Calculated properties

- BeBr6K2Pb [No. 146]: r²SCAN shifted to the HSE06 gap+SOC direct-transition absorption onset at α = 1 × 10⁴ cm⁻¹ 4.25 eV, calculated offset of the absorption onset above the band gap 0.10 eV, direct-transition absorption onset at α = 10 × 10⁴ cm⁻¹ 4.25 eV, absorption coefficient at 589 nm from direct transitions 0.00 per μm, η_max of an ideal 0.5 μm thick solar cell (direct transitions only) 0.0 %
- LuO19Ta7 [No. 188]: r²SCAN shifted to the HSE06 gap direct-transition absorption onset at α = 1 × 10⁴ cm⁻¹ 4.95 eV, calculated offset of the absorption onset above the band gap 0.10 eV, direct-transition absorption onset at α = 10 × 10⁴ cm⁻¹ 5.28 eV, absorption coefficient at 589 nm from direct transitions 0.00 per μm, η_max of an ideal 0.5 μm thick solar cell (direct transitions only) 0.0 %